Si-terminated Mo₃Si(110) with one Si atom in the surface plane replaced by Nb was studied in RPBE on rescaled rev-vdW-DF2 geometries (remark: the same calculation in rev-vdW-DF2 missed its lab check on pure metals), where its Nb_Si defect formation energy with chemical potentials from solid Nb and solid Si equals 2.13 eV and its impurity segregation energy, E(this site) − E(same site type 3.2 Å deep) equals 0.24 eV.
Within RPBE on r²SCAN geometries, amorphous W₂C with one W atom replaced by Ge (average over sites) (remark: not checked against measurements; a learned potential made the glass) is found to have a ΔE_sub, reference: bulk Ge, bulk W of 1.03 eV.
Within RPBE on rescaled rev-vdW-DF2 geometries, the Ag_Si defect 0.4 Å beneath the Sc-terminated (010) surface of ScSi (c < a < b setting) (remark: the same calculation in rev-vdW-DF2 missed its lab check on pure metals) is found to have an Ag_Si defect formation energy with chemical potentials from solid Ag and solid Si of 1.33 eV and an impurity segregation energy, E(this site) − E(same site type 5.4 Å deep) of -0.38 eV.
Within RPBE on rescaled rev-vdW-DF2 geometries, H in place of one Al atom in the top plane of the Al-terminated RuAl(100) surface (H sits at the side of the vacancy, whose formation is included) (remark: the same calculation in rev-vdW-DF2 missed its lab check on pure metals) is found to have a substitution energy E_sub, H on Al site, μ_H = ½ μ(H₂, gas), μ_Al = μ(bulk Al) of 1.83 eV and an impurity segregation energy, E(this site) − E(same site type 5.8 Å deep) of -2.11 eV.
Within PBEsol on r²SCAN geometries, amorphous Ni₅₀Zr₅₀ with one Ni atom replaced by P (average over sites) (remark: not checked against measurements; a learned potential made the glass; only 2 sites gave a value) is found to have a ΔE_sub, reference: bulk P, bulk Ni of -2.08 eV.
Within BEEF-vdW on rescaled rev-vdW-DF2 geometries, one Mo atom filling a single Co vacancy 1.9 Å beneath the Co/Si-terminated (110) facet of CoSi₂ (off-site relaxation of Mo) (remark: the same calculation in rev-vdW-DF2 missed its lab check on pure metals; metastable, as the impurity lies lower away from the site) is found to have a Mo_Co defect formation energy (μ_Mo from solid Mo, μ_Co from ferromagnetic bulk Co) of 1.65 eV.
Within rev-vdW-DF2, a single gallium atom in place of N in the top plane of the TiN (100) surface (off-site relaxation of Ga) (remark: this method missed its lab check on pure metals; run without spin, though it may be magnetic) is found to have a defect formation energy of substitutional Ga at N site, μ_Ga from GaH₃(g) − 3/2 H₂, μ_N from NH₃(g) − 3/2 H₂ of 0.70 eV and an impurity segregation energy, E(this site) − E(same site type 4.3 Å deep) of -4.46 eV.
the S_Ti defect 5.1 Å beneath the Si/Ti-terminated (0001) surface of Ti₅Si₃ (off-site relaxation of S) was studied in BEEF-vdW on rescaled rev-vdW-DF2 geometries (remark: the same calculation in rev-vdW-DF2 missed its lab check on pure metals), where its S_Ti defect formation energy with chemical potentials from gas-phase H₂S minus H₂ for S and the elemental solid for Ti equals 0.60 eV.
the As_Zr defect 4.3 Å beneath the Si-terminated (021) surface of ZrSi₂ (c < a < b setting) was studied in r²SCAN+rVV10 on rescaled rev-vdW-DF2 geometries (remark: the same calculation in rev-vdW-DF2 missed its lab check on pure metals), where its substitutional incorporation energy (As source: gaseous AsH₃ minus 3/2 H₂, Zr sink: crystalline Zr) equals 4.21 eV.
Within RPBE on rescaled rev-vdW-DF2 geometries, one Sc atom filling a single Ni vacancy 0.3 Å beneath the Ni/Si-terminated (111) facet of NiSi (lattice constants ordered b < a < c, scandium displaced from the site upon relaxation) (remark: the same calculation in rev-vdW-DF2 missed its lab check on pure metals; a host atom moved far off its site) is found to have a Sc_Ni defect formation energy (μ_Sc from solid Sc, μ_Ni from ferromagnetic bulk Ni) of -0.21 eV.
Rh in place of one Si atom 2.7 Å below the Si-terminated IrSi(011) surface (axes b < a < c) was studied in r²SCAN+rVV10 on rescaled rev-vdW-DF2 geometries (remark: the same calculation in rev-vdW-DF2 missed its lab check on pure metals; a whole plane shifted sideways, so it may depend on the slab's size), where its Rh_Si defect formation energy with chemical potentials from solid Rh and solid Si equals 3.54 eV.
La on Ni's site in amorphous Ni60Nb40 (mean over sites) was studied in RPBE on r²SCAN geometries (remark: not checked against measurements; a learned potential made the glass; only 2 sites gave a value), where its ΔE_sub, reference: bulk La, bulk Ni equals 2.50 eV.
the Mo/Si-terminated tetragonal MoSi₂(110) surface with one top-plane Si atom replaced by Sb (off-site relaxation of Sb) was studied in BEEF-vdW on rescaled rev-vdW-DF2 geometries (remark: the same calculation in rev-vdW-DF2 missed its lab check on pure metals), where its substitutional incorporation energy (Sb source: gaseous SbH₃ minus 3/2 H₂, Si sink: crystalline Si) equals -1.50 eV and its impurity segregation energy, E(this site) − E(same site type 4.5 Å deep) equals -2.36 eV.
substitutional Sc at a lattice site 2.2 Å below the stepped Rh(211) surface was studied in RPBE on rescaled rev-vdW-DF2 geometries (remark: the same calculation in rev-vdW-DF2 missed its lab check on pure metals), where its Sc_Rh defect formation energy with chemical potentials from solid Sc and solid Rh equals -2.29 eV and its impurity segregation energy, E(this site) − E(same site type 4.5 Å deep) equals -0.51 eV.
amorphous Cu₅₀Zr₅₀ with one Zr atom replaced by Pd (average over sites) was studied in r2SCAN (remark: not checked against measurements; a learned potential made the glass; only 1 site gave a value), where its ΔE_sub, reference: bulk Pd, bulk Zr equals -0.52 eV.
Within RPBE on rescaled rev-vdW-DF2 geometries, substitutional Zr at the Ti site 4.2 Å below the Al-terminated γ-TiAl(110) surface (Miller indices in the 4-atom cell setting) (remark: the same calculation in rev-vdW-DF2 missed its lab check on pure metals) is found to have a Zr_Ti defect formation energy with chemical potentials from solid Zr and solid Ti of 0.07 eV.